Simulation summary

Compound; Space group; Method; Result
SrRh2SnP; P4/nmm, tetragonal; r²SCAN; "3p orbital population per P atom (occupied states) 3.7; centroid of the occupied P 3p PDOS (E_F = 0) -4.62 eV"
TiNb3S6; P6322, hexagonal; r²SCAN; "3d orbital population per Ti atom (occupied states) 2.7; centroid of the occupied Ti 3d PDOS (E_F = 0) -2.95 eV; 4d orbital population per Nb atom (occupied states) 4.2; 3p orbital population per S atom (occupied states) 4.5; centroid of the occupied S 3p PDOS (E_F = 0) -4.57 eV"
Er2Ru3Ge5; Ibam; r²SCAN; "5d orbital population per Er atom (occupied states) 2.1; centroid of the occupied Er 5d PDOS (E_F = 0) -3.03 eV; 4d orbital population per Ru atom (occupied states) 7.5; centroid of the occupied Ru 4d PDOS (E_F = 0) -2.66 eV; 4s orbital population per Ge atom (occupied states) 1.3; centroid of the occupied Ge 4s PDOS (E_F = 0) -9.31 eV"
La2Rh4AlSi3; P-4m2; r²SCAN; "3p orbital population per Al atom (occupied states) 1.9; centroid of the occupied Al 3p PDOS (E_F = 0) -3.68 eV; 3p orbital population per Si atom (occupied states) 2.7; centroid of the occupied Si 3p PDOS (E_F = 0) -3.55 eV"
LiAg2F4; Fddd; r²SCAN; "4d orbital population per Ag atom (occupied states) 9.6; centroid of the occupied Ag 4d PDOS (E_F = 0) -2.21 eV; 2p orbital population per F atom (occupied states) 5.7; centroid of the occupied F 2p PDOS (E_F = 0) -3.84 eV"
tetragonal Rb2KInF6; -; r²SCAN; "4p orbital population per Rb atom (occupied states) 6.0; DOS-weighted average of E − E_VBM over occupied Rb 4p states -6.89 eV; 3p orbital population per K atom (occupied states) 6.0; DOS-weighted average of E − E_VBM over occupied K 3p states -8.93 eV; 5s orbital population per In atom (occupied states) 0.4; DOS-weighted average of E − E_VBM over occupied In 5s states -3.30 eV"
YZrCo8B2; Cmmm, orthorhombic; r²SCAN; "2p orbital population per B atom (occupied states) 2.8; centroid of the occupied B 2p PDOS (E_F = 0) -4.32 eV"
Yb5CuSn3; P63/mcm, hexagonal; r²SCAN; "5d orbital population per Yb atom (occupied states) 1.8; centroid of the occupied Yb 5d PDOS (E_F = 0) -2.48 eV; 4f orbital population per Yb atom (occupied states) 13.7; centroid of the occupied Yb 4f PDOS (E_F = 0) -0.50 eV; 3d orbital population per Cu atom (occupied states) 9.7; centroid of the occupied Cu 3d PDOS (E_F = 0) -2.92 eV"
AcScPuO6; P-31c, trigonal; r2SCAN+U; "3d orbital population per Sc atom (occupied states) 1.2; DOS-weighted average of E − E_VBM over occupied Sc 3d states -2.92 eV; 6d orbital population per Ac atom (occupied states) 0.9; DOS-weighted average of E − E_VBM over occupied Ac 6d states -3.09 eV; 5f orbital population per Ac atom (occupied states) 0.4; DOS-weighted average of E − E_VBM over occupied Ac 5f states -2.37 eV"
BaCo2(P2O7)2; P-1; r2SCAN+U; "5p orbital population per Ba atom (occupied states) 6.0; DOS-weighted average of E − E_VBM over occupied Ba 5p states -10.30 eV; 3d orbital population per Co atom (occupied states) 6.7; DOS-weighted average of E − E_VBM over occupied Co 3d states -4.70 eV; 3p orbital population per P atom (occupied states) 1.1; DOS-weighted average of E − E_VBM over occupied P 3p states -5.26 eV"
Sr2Pt5Ge4; Fmmm, orthorhombic; r²SCAN; "5d orbital population per Pt atom (occupied states) 9.1; centroid of the occupied Pt 5d PDOS (E_F = 0) -3.92 eV; 4s orbital population per Ge atom (occupied states) 1.5; centroid of the occupied Ge 4s PDOS (E_F = 0) -9.31 eV; 4p orbital population per Ge atom (occupied states) 3.0; centroid of the occupied Ge 4p PDOS (E_F = 0) -4.07 eV"
Ba3Gd2O5Br2; I4/mmm, tetragonal; r²SCAN; "5p orbital population per Ba atom (occupied states) 5.9; DOS-weighted average of E − E_VBM over occupied Ba 5p states -11.64 eV; 5d orbital population per Gd atom (occupied states) 1.4; DOS-weighted average of E − E_VBM over occupied Gd 5d states -2.10 eV; 4f orbital population per Gd atom (occupied states) 7.1; DOS-weighted average of E − E_VBM over occupied Gd 4f states -1.81 eV"